Computed values

According to PBEsol, Ag2CdSnSe3Te (Amm2) has a total-energy difference E − E(ordered Cm) of 30.30 meV atom⁻¹.
According to LDA, Sn3Ge3SeS3Te2 (P1) (P1 order with 50% unlike pairs) (remark: doubtful: it includes the strain energy of another functional's geometry) has a total-energy difference E − E(ordered Cm) of -0.265 meV atom⁻¹.
According to r2SCAN, NaLi3O4 (P-1) (P-1 order with 44% unlike pairs) (remark: doubtful: the cells may differ in a second way, such as a distortion that only some of them made, so their differences needn't come from the stated change) has a total-energy difference E − E(ordered Cm) of -21.64 meV atom⁻¹.
According to SevenNet-0 (machine-learned potential), CaMgAg3AuIn2 (R3m) (R3m-ordered, unlike-pair fraction 50%) (remark: doubtful: the cells may differ in a second way, such as a distortion that only some of them made, so their differences needn't come from the stated change) has a total-energy difference E − E(ordered Cm) of -10.72 meV atom⁻¹.
According to N12, Pt3AgAu (P1) (remark: doubtful: it includes the strain energy of another functional's geometry) has a total-energy difference E − E(ordered Cm) of -0.421 meV atom⁻¹.
According to LDA, Sn2GeTeSe3 (P1) (P1-ordered, unlike-pair fraction 46%) (remark: doubtful: it includes the strain energy of another functional's geometry) has a total-energy difference E − E(ordered Cm) of 1.167 meV atom⁻¹.
At the WC level, Ag2CdSnSSe3 (Amm2) (remark: doubtful: it includes the strain energy of another functional's geometry) shows a total-energy difference E − E(ordered Cm) of 51.53 meV atom⁻¹.
At the r²SCAN0 level, SrVSbO6 (P-1) (P-1-ordered, unlike-pair fraction 67%) (remark: doubtful: it includes the strain energy of another functional's geometry) shows a total-energy difference E − E(ordered Cm) of -2.473 meV atom⁻¹.
At the PET-OMat-S (machine-learned potential) level, InGaAl2N3P (Ima2) shows a total-energy difference E − E(ordered Cm) of 11.81 meV atom⁻¹.
According to rVV10, ordered Hf0.5Zr0.5SSe (Pm) has a total-energy difference E − E(ordered Cm) of 0.018 meV atom⁻¹.
According to PET-OMAD-S (machine-learned potential), AuZnInSe3 (Cm) (P1-ordered, unlike-pair fraction 57%) has a total-energy difference E − E(ordered Cm) of -7.572 meV atom⁻¹.
According to r2SCAN, ordered NaBa0.5Sr0.5BO3 (C2/m) (C2/m-ordered, unlike-pair fraction 60%) has a total-energy difference E − E(ordered Cm) of -2.463 meV atom⁻¹.